HISS gives B in an interstitial position (B$_{i}$) in zincblende SiGe (ordered compound, not a random alloy, M$_{tot}$(q = +1) = 0 μB, M$_{tot}$(q = 0) = 1 μB, q = +1 in a local, not global, energy minimum) (remark: one charge is never the lowest (negative U); such values missed their lab check) a vertical emission energy if radiative (electron capture at charge +1) of 0.49 eV, a vertical photoionization energy (electron release from charge 0) of 0.82 eV, a vertical emission energy if radiative (hole capture at charge 0) of 0.54 eV and a vertical photoionization energy (hole release from charge +1) of 0.86 eV.
DD-r2SCAN gives a N-for-O substitution (N$_{O}$) in m-HfO$_{2}$ (3-coordinate O site, mean O–Hf bond length 2.08 Å, spin-only moments 0 μB (charge +3) and 1 μB (charge +2), charge +3 in a higher-lying local minimum) (remark: one charge is never the lowest (negative U); a lower electronic state was found; such values missed their lab check) a vertical emission energy if radiative (electron capture at charge +3) of 4.37 eV.
r2SCAN gives a Pb-for-Si substitution (Pb$_{Si}$) in beta-Si$_{3}$N$_{4}$ (spin magnetic moments of 0 and 1 μB in charge states 0 and -1, respectively) (remark: one charge is never the lowest (negative U); such energies were too low in their lab check) a vertical emission energy if radiative (electron capture at charge 0) of 0.85 eV, a vertical photoionization energy (electron release from charge -1) of 2.69 eV, a vertical emission energy if radiative (hole capture at charge -1) of 2.30 eV and a vertical photoionization energy (hole release from charge 0) of 4.14 eV.
HISS predicts that an O monovacancy (V$_{O}$) in hexagonal La$_{2}$O$_{3}$ (O site type: 6 × La at mean 2.73 Å, spin polarization 1 μB at q = +1 and 0 μB at q = 0) (remark: the host also self-traps holes; such values missed their lab check) has a vertical emission energy if radiative (hole capture at charge 0) of 4.01 eV and a vertical photoionization energy (hole release from charge +1) of 5.37 eV.
r2SCAN gives an O monovacancy (V$_{O}$) in sapphire (Al$_{2}$O$_{3}$) (spin magnetic moments of 1 and 0 μB in charge states +1 and 0, respectively) (remark: such energies were too low in their lab check) a vertical emission energy if radiative (electron capture at charge +1) of 2.24 eV, a vertical photoionization energy (electron release from charge 0) of 5.47 eV, a vertical emission energy if radiative (hole capture at charge 0) of 1.68 eV and a vertical photoionization energy (hole release from charge +1) of 4.91 eV.
HISS gives Cr on Si's site in 4H-SiC [P63mc] (on the quasi-cubic site of Si, net spin 2 μB at charge 0 and 3 μB at charge -1) (remark: such values missed their lab check) a vertical emission energy if radiative (electron capture at charge 0) of 0.79 eV, a vertical photoionization energy (electron release from charge -1) of 1.70 eV, a vertical emission energy if radiative (hole capture at charge -1) of 1.98 eV and a vertical photoionization energy (hole release from charge 0) of 2.89 eV.
DD-r2SCAN gives an oxygen–indium divacancy (V$_{O}$–V$_{In}$) in InGaZnO$_{4}$ [P2/m] (ordered cations, In-site coordination 6 O (2.19 Å mean) and O-site coordination 3 In + 1 Zn (2.12 Å mean), magnetic moment 1 μB at charge +2 and 2 μB at charge +1, metastable structure in charge state +2) (remark: may be a broken-symmetry spin state; one charge is never the lowest (negative U); such values missed their lab check) a vertical emission energy if radiative (electron capture at charge +2) of 2.26 eV and a vertical photoionization energy (hole release from charge +2) of 1.82 eV.
DD-r2SCAN predicts that Bi on Si's site in alpha-quartz SiO2 [P3221] (net spin 0 μB at charge +1 and 1 μB at charge 0) (remark: such values missed their lab check) has a vertical emission energy if radiative (electron capture at charge +1) of 5.34 eV, a vertical photoionization energy (electron release from charge 0) of 8.50 eV, a vertical emission energy if radiative (hole capture at charge 0) of 2.08 eV and a vertical photoionization energy (hole release from charge +1) of 5.24 eV.
DD-r2SCAN gives a Cu-for-Hf substitution (Cu$_{Hf}$) in HfZrO$_{4}$ [Pc] (spin magnetic moments of 1 and 0 μB in charge states -2 and -3, respectively) (remark: such values missed their lab check) a vertical emission energy if radiative (electron capture at charge -2) of 0.74 eV and a vertical photoionization energy (electron release from charge -3) of 3.17 eV.
HISS gives a vacancy of B in cubic BAs [F-43m] (net spin 2 μB at charge -1 and 1 μB at charge -2) (remark: the spin is unsure; such values missed their lab check) a vertical emission energy if radiative (electron capture at charge -1) of 0.67 eV, a vertical photoionization energy (electron release from charge -2) of 0.96 eV, a vertical emission energy if radiative (hole capture at charge -2) of 1.19 eV and a vertical photoionization energy (hole release from charge -1) of 1.48 eV.
HSE06 gives a Zn-for-Si substitution (Zn$_{Si}$) in sinoite (Si$_{2}$N$_{2}$O) (spin magnetic moments of 1 and 0 μB in charge states -1 and -2, respectively) (remark: such energies were too low in their lab check) a vertical emission energy if radiative (electron capture at charge -1) of 3.68 eV, a vertical photoionization energy (electron release from charge -2) of 5.44 eV, a vertical emission energy if radiative (hole capture at charge -2) of 1.16 eV and a vertical photoionization energy (hole release from charge -1) of 2.92 eV.
HSE06 predicts that C in an interstitial position (C$_{i}$) in 2H-AlN (spin magnetic moments of 1 and 2 μB in charge states +1 and 0, respectively) (remark: the spin is unsure; such energies were too low in their lab check) has a vertical emission energy if radiative (electron capture at charge +1) of 1.75 eV, a vertical photoionization energy (electron release from charge 0) of 3.90 eV, a vertical emission energy if radiative (hole capture at charge 0) of 1.70 eV and a vertical photoionization energy (hole release from charge +1) of 3.84 eV.
HISS predicts that a Te-for-O substitution (Te$_{O}$) in monoclinic ZrO$_{2}$ (4-coordinate O site, mean O–Zr bond length 2.21 Å, spin-only moments 1 μB (charge +3) and 0 μB (charge +2), charge +2 in a higher-lying local minimum) (remark: it has rearranged away from the named sites; one charge is never the lowest (negative U); the host also self-traps holes; such values missed their lab check) has a vertical emission energy if radiative (hole capture at charge +2) of 1.73 eV and a vertical photoionization energy (hole release from charge +3) of 4.40 eV.
HISS gives Sn on Ga's site next to a vacancy of Ga in wurtzite GaN [P63mc] (net spin 2 μB at charge 0 and 1 μB at charge -1) (remark: such values missed their lab check) a vertical emission energy if radiative (electron capture at charge 0) of 1.34 eV, a vertical photoionization energy (electron release from charge -1) of 2.79 eV, a vertical emission energy if radiative (hole capture at charge -1) of 1.27 eV and a vertical photoionization energy (hole release from charge 0) of 2.72 eV.
HSE06 gives the As–vacancy pair (E center) (V$_{Si}$–As$_{Si}$) in c-Si (spin magnetic moments of 0 and 1 μB in charge states +1 and 0, respectively) (remark: such energies were too low in their lab check) a vertical emission energy if radiative (electron capture at charge +1) of 0.79 eV, a vertical photoionization energy (electron release from charge 0) of 1.08 eV, a vertical emission energy if radiative (hole capture at charge 0) of 0.06 eV and a vertical photoionization energy (hole release from charge +1) of 0.35 eV.
DD-r2SCAN gives a C-for-O substitution (C$_{O}$) in beta-Ga$_{2}$O$_{3}$ [C2/m] (3-coordinate O site, mean O–Ga bond length 1.91 Å, spin-only moments 1 μB (charge +3) and 0 μB (charge +2), charge +3 in a higher-lying local minimum) (remark: it has rearranged away from the named sites; one charge is never the lowest (negative U); the host also self-traps holes; such values missed their lab check) a vertical emission energy if radiative (hole capture at charge +2) of 0.99 eV and a vertical photoionization energy (hole release from charge +3) of 4.00 eV.